formula, symmetry, case, method, remark, result
one Re atom on defect-free freestanding single-layer 1T-TiS₂, -, "relaxed adsorbed position, 48 atoms per periodic cell of the sheet", r2SCAN+rVV10, -, work function on the adatom side of the sheet 5.38 eV
amorphous Al2O3 on amorphous Si3N4, -, Al atom (bonded to 5 O at 1.82 to 1.92 Å; 4.6 Å into the amorphous Al2O3 from the interface) in a stack, HSE06 hybrid DFT, one small model of the interface, ground-state IAO charge of Al 1.31 e
Ti in place of one Mo atom 4.1 Å below the Si-terminated Mo3Si(110) surface, -, -, rev-vdW-DF2, this method missed its lab check on pure metals, "ΔE_sub (Ti from Ti(s), Mo to Mo(s)) -0.85 eV"
MoS₂ monolayer covered by a parallel-oriented WS₂ monolayer in AbA BcB registry, -, "sites lettered from the bottom, anions in capitals, strained to a common lattice, in an applied vertical field D/ε0, positive upward, atoms held fixed, steps are vacuum above minus below, without the applied field's own drop", r2SCAN+rVV10, not checked against measurements, electrostatic potential jump at a displacement field of 2 V/nm 2019.0 mV
pair of neutral Be and Ru atoms in vacuum, -, minimum-energy electronic state among those found, scalar-relativistic r2SCAN, -, energy of the second-lowest electron configuration found relative to the lowest at r = 1.6 Å 0.40 eV; energy of the second-lowest electron configuration found relative to the lowest at r = 1.8 Å 0.29 eV
Sn₅Li₁₃, P3̄m1, at the r2SCAN equilibrium geometry, DFT (PBEsol), -, ballistic conductance per unit area across the (0001) plane 0.213 ×10¹⁵ S/m²; ballistic conductance per unit area across the (101̄0) plane 0.332 ×10¹⁵ S/m²; ballistic conductance per unit area across the (112̄0) plane 0.329 ×10¹⁵ S/m²; ballistic conductance per unit area across the (101̄1) plane 0.323 ×10¹⁵ S/m²
cleavage of free InH(NH₃)⁺ into In(NH₃) and H with the charge retained on the H fragment, -, -, ωB97M-V//ωB97X-D3(BJ), not checked against measurements, fragmentation energy at 0 K 9.13 eV
4H-SiC, -, "Cᵢ–Cᵢ, 4H polytype, charge 0, on the C site with 4 Si at 1.88 to 1.90 Å, atom: C with 1 C at 1.45 Å and 3 Si at 1.82 to 1.86 Å, bonded to the defect's own C", r2SCAN ΔSCF, such values missed their lab check, "C 1s binding energy shift with respect to the corresponding site in the pristine bulk -0.44 eV; C 1s binding energy minus its site-averaged value in the defect-free lattice -0.47 eV; initial-state term of ΔEB(C 1s) (defective minus perfect crystal, same site) -0.56 eV; ΔEB(C 1s) due to final-state effects (vs. the same site in the pristine host) 0.12 eV"
gas-phase ion-pair formation e⁻ + Hf(MeCp)Me(OMe) → Hf(MeCp)Me⁺ + OCH3⁻ + e⁻, -, -, r2SCAN-D4//ωB97X-D3(BJ), not checked against measurements, thermochemical threshold Eth(0 K) 9.62 eV
gaseous WF5(NEt2), -, name: (diethylamido)pentafluorotungsten, ωB97M-V//ωB97X-D3(BJ), not checked against measurements; the ion is at best metastable, IE_ad 8.99 eV
H-Si(110) surface with each top Si atom singly terminated, -, "etch step (*Si)(*SiH)2SiF + HF(g) + HF(g) → (*SiH)2SiF2 + *SiH + HF(g) (HF breaking the Si-Si back bond, with a second HF as the proton's relay), computational cell spanning 1.25 nm² in the surface plane", r2SCAN+rVV10, -, "change in outward dipole moment per cell after the reaction step and removal of any gaseous product, relative to the surface before the step -0.15 e Å"
the aqueous cleavage of the Si-Si bond of Si(SiH3)(PH2)(OH)-SiH3 (a cluster model of silicon with phosphorus) by HF, -, "3 further explicit waters, etchant at 1 mol/L, associative path", ωB97M-V/C-PCM//B3LYP-D4, this method missed its lab check; the change with temperature is unreliable, log10 of the Eyring rate constant per bond (s⁻¹) at 80 °C and 1 M etchant -3.8
intermediate in the insertion channel leading to CrO₂(SiH₂Cl)Cl in the gas-phase CrO₂Cl₂ + SiH₂ reaction, -, "S = 0, new bonds formed and old bonds not yet broken", ωB97X-D3(BJ), -, entropy relative to the separated reactants at 298 K and 1 bar -158.7 J/(mol K); length of the additional Cr-H bond between the two reactants 2.07 Å; Mayer bond order (MBO) of the additional Cr–H bond linking the reactants 0.21; total Hirshfeld charge of the reactant 1 fragment -0.05 e
zinc blende Al0.75Sc0.25N with Be on 6.25% of the cation sites and compensating vacancies on 2.08% of the N sites, -, "stress-free, one quasi-random Al33Sc12Be3N47 cell", DFT (PBEsol), not checked against measurements, E − Ewz 87.2 meV per formula unit
the aqueous cleavage of the Si-Si bond of Si(OH)3-SiH3 (a cluster model of silicon) by water, -, "1 further explicit water, in pure water, associative path", PBE0-D3(BJ)/SMD//B3LYP-D4, this method missed its lab check, "effective activation Gibbs energy at 25 °C (maximum rise above the lowest preceding minimum, reactants included) 113.2 kJ mol⁻¹; lg(k/s⁻¹) per bond from Eyring theory in pure H2O at 25 °C -7.0"
Fe on Se's site in free-standing monolayer 2H-MoSe2, -, -, r2SCAN+rVV10, not checked against measurements, formation energy when neutral (from bcc Fe and solid Se) 3.84 eV
low quartz (SiO₂), -, "Oᵢ–C(Si), charge +1, spin 1/2, about C1 symmetry, nucleus: Si with 4 O at 1.61 to 1.62 Å, 2.97 Å from the atom with the most spin", DD-PBE0 on HSE06 geometries, -, Voronoi spin population of the atom 0.000 electrons
bimolecular gas-phase exchange TaI₅ + AlH₃ → TaHI₄ + AlH₂I, -, -, CCSD(T)//ωB97X-D3(BJ), "not checked against measurements; its basis overbinds saddles with such heavy atoms, so the barrier is probably too low", "ΔHTS (298 K, singlet, step 2 of 2, vs. separated reactants) -104.4 kJ mol⁻¹"
amorphous In-Ga-Zn oxide (In:Ga:Zn = 1:1:2), -, "O atom (bonded to 1 In and 3 Zn at 1.85 to 2.24 Å), defect-free, quenched sample 1", r2SCAN with semicore states, "such values missed their lab check; a learned potential made the glass; the sign means little, as η is near 1", ¹⁷O quadrupole coupling C_Q (eQV_zz/h) -2.40 MHz
reactant complex of the gas-phase oxidative addition Rh(acac)(CO) + NH3 → RhH(acac)(NH2)(CO), -, singlet; acac: acetylacetonate, ωB97M-V//ωB97X-D3(BJ), not checked against measurements, 298 K enthalpy referenced to the isolated reactants -156.0 kJ mol⁻¹
ionizing collision of an electron with a free HfCl₂(NH₃) molecule producing HfCl(NH₃) + Cl⁺ + 2e, -, -, CCSD(T)//ωB97X-D3(BJ), not checked against measurements, thermochemical threshold Eth(0 K) 17.77 eV
amorphous HfO2 with 6.7 OH per nm², -, "reaction O-H* + HfCp(NMe2)3 → O-Hf(C5H5)(NMe2)2* + HNMe2 (HfCp(NMe2)3 = (cyclopentadienyl)tris(dimethylamido)hafnium) at a full inhibitor layer of butyltrihydroxysilane (bound by Si(nBu)(OH)3 + OH* → SiC4H11O3* + H2O; 4.2 per nm²), 1.19 nm² cell, gas at 10 Pa", transition-state theory on ωB97M-V//r2SCAN+rVV10, "not checked against measurements; from a constrained structure, not a true saddle; one patch of a glass that a learned potential made; the reference layer relaxed to a lower form; with estimated vibrations", log10(k/s⁻¹) from the adsorbed state at 250 °C -62.6
amorphous In-Ga-Zn oxide (In:Ga:Zn = 5:1:6), -, "Zn atom (bonded to 5 O; 3.49 Å from the defect) at an O vacancy holding one H (charge +1; as H on metal; the missing O was bonded to 1 In, 1 Ga and 2 Zn; nearest metals Zn at 1.9 Å, In at 2.0 Å, Ga at 2.9 Å, Zn at 3.5 Å and Zn at 3.6 Å)", LAK on r2SCAN geometries, such values missed their lab check; a learned potential made the glass; includes a lasting rearrangement of the glass, C_Q(⁶⁷Zn) 14.2 MHz
a-In–Ga–Zn–O with cation ratio In:Ga:Zn = 2:1:1, -, "Ga atom (bonded to 4 O and 1 H; to 4 O without the defect; 1.71 Å from the defect) at an O vacancy holding one H (charge -1; as H on metal; the missing O was bonded to 2 Ga and 1 Zn; nearest metals Ga at 1.7 Å, Ga at 1.9 Å, Zn at 2.4 Å, Ga at 2.6 Å and Ga at 3.7 Å)", r2SCAN meta-GGA, "not checked against measurements; a learned potential made the glass; the structure isn't a minimum in HSE06; metals trap two of the electrons, and in HSE06 such forms are almost never as stable as charge +1; without the cell's charged background, about 0.2 eV higher per unit of positive charge; with the core hole its sign may differ", "Ga 1s BE shift (initial state only) vs. mean Ga BE of the defect-free film 0.63 eV; ΔEB(Ga 1s, initial state) with respect to the same site in the defect-free cell 0.34 eV"